DFT results

Calculations on an O atom (bonded to 1 Ga and 3 Zn; 3.14 Å from the defect) at an O vacancy holding two H (charge +2; as one H on metal and a hydroxyl; the missing O was bonded to 2 Ga and 1 Zn; nearest metals Ga at 1.8 Å, Zn at 2.2 Å, Ga at 2.9 Å, Zn at 3.1 Å and Ga at 3.2 Å) in amorphous Ga-Zn oxide (Ga:Zn = 1:1) with DFT-r2SCAN (remark: not checked against measurements; a learned potential made the glass; without the cell's charged background, about 0.2 eV higher per unit of positive charge; with the core hole its sign may differ) yield an initial-state O 1s core-level shift (CLS) from the mean O binding energy in the defect-free film of 1.06 eV and an initial-state chemical shift of the O 1s XPS binding energy from the same atom's defect-free value of 0.45 eV.
With DFT-r2SCAN, we obtain for an O atom (bonded to 4 Zn; 2.70 Å from the defect) at an O vacancy holding one H (charge -1; as H on metal; the missing O was bonded to 1 In and 3 Zn; nearest metals Zn at 1.8 Å, Zn at 2.0 Å, Zn at 2.2 Å, In at 2.7 Å and Zn at 3.0 Å) in a-In-Zn-O (cation ratio In:Zn = 1:5) (remark: not checked against measurements; a learned potential made the glass; it may ionize in a larger cell; metals trap two of the electrons, and in HSE06 such forms are almost never as stable as charge +1; includes a lasting rearrangement of the glass; without the cell's charged background, about 0.2 eV higher per unit of positive charge; with the core hole its sign may differ) an initial-state O 1s core-level shift (CLS) from the mean O binding energy in the defect-free film of -0.14 eV and an initial-state chemical shift of the O 1s XPS binding energy from the same atom's defect-free value of 0.05 eV.
Calculations on an O atom (bonded to 2 In and 1 Ga; 2.14 Å from the defect) at interstitial H (charge +1; as a hydroxyl; nearest metals Ga at 2.5 Å, In at 2.6 Å, Ga at 2.6 Å, Ga at 2.7 Å and In at 2.8 Å) in a-In-Ga-O (cation ratio In:Ga = 1:1) with DFT-r2SCAN (remark: not checked against measurements; a learned potential made the glass; includes a lasting rearrangement of the glass; without the cell's charged background, about 0.2 eV higher per unit of positive charge; with the core hole its sign may differ) yield an initial-state O 1s core-level shift (CLS) from the mean O binding energy in the defect-free film of 0.54 eV and an initial-state chemical shift of the O 1s XPS binding energy from the same atom's defect-free value of 0.18 eV.
With DFT-r2SCAN, we obtain for an O atom (bonded to 3 In and 1 Zn; 3.39 Å from the defect) at interstitial H (charge +1; as a hydroxyl; nearest metals In at 2.5 Å, In at 2.6 Å, In at 2.6 Å, In at 2.7 Å and Ga at 2.8 Å) in amorphous 4:1:1 indium-gallium-zinc oxide (remark: not checked against measurements; a learned potential made the glass; without the cell's charged background, about 0.2 eV higher per unit of positive charge; with the core hole its sign may differ) an initial-state O 1s core-level shift (CLS) from the mean O binding energy in the defect-free film of 0.09 eV and an initial-state chemical shift of the O 1s XPS binding energy from the same atom's defect-free value of 0.14 eV.
Calculations on an O atom (bonded to 2 In, 1 Ga and 1 Zn; 2.66 Å from the defect) at an O vacancy (charge +2; the missing O was bonded to 1 In and 2 Zn; nearest metals Zn at 2.0 Å, In at 2.0 Å, Zn at 2.1 Å, Ga at 3.5 Å and In at 3.7 Å) in amorphous In-Ga-Zn oxide (In:Ga:Zn = 1:2:1) with DFT-r2SCAN (remark: not checked against measurements; a learned potential made the glass; includes a lasting rearrangement of the glass; without the cell's charged background, about 0.2 eV higher per unit of positive charge; with the core hole its sign may differ) yield an initial-state O 1s core-level shift (CLS) from the mean O binding energy in the defect-free film of 0.57 eV and an initial-state chemical shift of the O 1s XPS binding energy from the same atom's defect-free value of 0.55 eV.
With DFT-r2SCAN, we obtain for an O atom (bonded to 1 In and 2 Ga; 3.05 Å from the defect) at an O vacancy holding two H (charge 0; as two H on metals; the missing O was bonded to 2 Ga; nearest metals Ga at 1.7 Å, Ga at 1.9 Å, Ga at 2.6 Å, In at 3.4 Å and In at 3.5 Å) in a-In-Ga-O (cation ratio In:Ga = 1:2) (remark: not checked against measurements; a learned potential made the glass; includes a lasting rearrangement of the glass; with the core hole its sign may differ) an initial-state O 1s core-level shift (CLS) from the mean O binding energy in the defect-free film of -0.20 eV and an initial-state chemical shift of the O 1s XPS binding energy from the same atom's defect-free value of 0.01 eV.
With DFT-r2SCAN, we obtain for an O atom (bonded to 3 In and 1 Zn; 2.99 Å from the defect) at interstitial H (charge -1; as a hydroxyl; nearest metals Zn at 2.4 Å, In at 2.5 Å, Zn at 2.7 Å, In at 2.9 Å and In at 3.0 Å) in amorphous 2:1:2 indium-gallium-zinc oxide (remark: not checked against measurements; a learned potential made the glass; it may ionize in a larger cell; metals trap two of the electrons, and in HSE06 such forms are almost never as stable as charge +1; without the cell's charged background, about 0.2 eV higher per unit of positive charge; with the core hole its sign may differ) an initial-state O 1s core-level shift (CLS) from the mean O binding energy in the defect-free film of 0.07 eV and an initial-state chemical shift of the O 1s XPS binding energy from the same atom's defect-free value of -0.10 eV.
With DFT-r2SCAN, we obtain for an O atom (bonded to 2 Ga and 2 Zn; 2.59 Å from the defect) at interstitial H (charge +1; as a hydroxyl; nearest metals Ga at 2.3 Å, Zn at 2.4 Å, Zn at 2.5 Å, Zn at 2.7 Å and Ga at 2.9 Å) in amorphous 1:3:2 indium-gallium-zinc oxide (remark: not checked against measurements; a learned potential made the glass; includes a lasting rearrangement of the glass; without the cell's charged background, about 0.2 eV higher per unit of positive charge; with the core hole its sign may differ) an initial-state O 1s core-level shift (CLS) from the mean O binding energy in the defect-free film of 0.67 eV and an initial-state chemical shift of the O 1s XPS binding energy from the same atom's defect-free value of 0.21 eV.